DFT results

CaCl6CsPm (P-31c) / HSE06 (remark: 4f levels left out) / calculated band gap: 6.7 eV
Ca2GePt (Amm2) / r²SCAN / calculated band gap: 0.0 eV
KGaGe2F8 (P-1) / HSE06 / calculated band gap: 5.3 eV
KGdP2O7·2H2O (P21/c) / HSE06 / calculated band gap: 6.8 eV
Cl6Fr2KYb (Fm-3m) / HSE06 / calculated band gap: 3.9 eV
O6PtSrW (P312) / HSE06 / calculated band gap: 3.4 eV
Cs2MoO2S2 (P21/c) / r²SCAN+rVV10 / calculated band gap: 2.7 eV
FLaSe2 (Cm) / HSE06 / calculated band gap: 0.9 eV
GeK2MnTe4 (I-42m) / r²SCAN+rVV10 / calculated band gap: 0.7 eV
Ca6O8Ta (Fm-3m) / HSE06 / calculated band gap: 0.0 eV
CGe3Mo5 (P63/mcm) / r²SCAN / calculated band gap: 0.0 eV
Ba4N4V (P-1) / HSE06 / calculated band gap: 0.4 eV
Ag5S2F2 (C2/m) / r²SCAN / calculated band gap: 0.0 eV
CO5Y2 (Cmcm) / GW (G0W0@r²SCAN) / calculated band gap: 7.0 eV
KLiReF6 (P-31c) / HSE06 / calculated band gap: 4.2 eV
Ca2Ge3MnRh4 (P-4m2) / r²SCAN / calculated band gap: 0.0 eV